| Crystal | Space group | Method | Result |
|---|---|---|---|
| Li2Si5O11 | C2 | r2SCAN+rVV10 | cohesive energy 6.18 eV/atom |
| CaN2 | R-3m | r²SCAN | cohesive energy 4.42 eV/atom |
| LiNiN | P-6m2 | r²SCAN | cohesive energy 3.75 eV/atom |
| Ca3SbH(BH4)2 | P2_1 | r²SCAN | cohesive energy 3.36 eV/atom |
| TlInCl2 | P2_1/m | r2SCAN+rVV10 | cohesive energy 3.00 eV/atom |
| Na2TiO3 | C2/c | r2SCAN+rVV10 | cohesive energy 5.29 eV/atom |
| Cu3MgS8 | C2/m | r²SCAN | cohesive energy 3.46 eV/atom; states at Fermi level 0.402 per eV per atom |